{"compound": "Y2OTe2", "space_group": "P-6m2", "system": "-1% [0001] uniaxial strain", "method": "DFT (PBE)", "strain-induced change in total energy [meV atom⁻¹]": 1.383, "uniaxial stress σ (positive in tension) [GPa]": -1.622}
{"compound": "SiGe", "space_group": "P-6m2", "system": "-1.5% equibiaxial strain in (10-10), other strain components zero", "method": "DFT-LDA", "strain-induced change in total energy [meV atom⁻¹]": 6.586, "average of the two in-plane principal stresses (tension taken as positive) [GPa]": -3.537}
{"compound": "anhydrous calcium sulfate (CaSO4)", "space_group": "F-43m", "system": "-2% [111] uniaxial strain", "method": "RPBE", "strain-induced change in total energy [meV atom⁻¹]": 0.854, "uniaxial stress σ (positive in tension) [GPa]": -0.482}
{"compound": "Al4Se3S", "space_group": "P3m1", "system": "-1% [11-20] uniaxial strain", "method": "PBE+D3(BJ)", "strain-induced change in total energy [meV atom⁻¹]": 0.717, "uniaxial stress σ (positive in tension) [GPa]": -0.911}
{"compound": "Sn4S5Se3", "space_group": "Cm", "system": "-3% biaxial strain in the (100) plane", "method": "DFT-LDA", "strain-induced change in total energy [meV atom⁻¹]": 11.23, "average of the two in-plane principal stresses (tension taken as positive) [GPa]": -2.707}
{"compound": "BaPbZr2O6 (barium lead zirconium oxide)", "space_group": "Cm", "system": "-1.5% biaxial strain parallel to (100)", "method": "SevenNet-l3i5 (machine-learned potential)", "strain-induced change in total energy [meV atom⁻¹]": 5.494, "average of the two in-plane principal stresses (tension taken as positive) [GPa]": -3.959}
{"compound": "Ga4N2PAs", "space_group": "I-42m", "system": "+1% biaxial strain parallel to (110)", "method": "DFT (PBEsol)", "strain-induced change in total energy [meV atom⁻¹]": 2.070, "average of the two in-plane principal stresses (tension taken as positive) [GPa]": 2.138}
{"compound": "vanadium(IV) sulfide (VS2)", "system": "2D sheet, +3% in-plane uniaxial strain perpendicular to the shortest lattice vector", "method": "r2SCAN meta-GGA", "remark": "doubtful", "strain-induced change in total energy [meV atom⁻¹]": 7.482}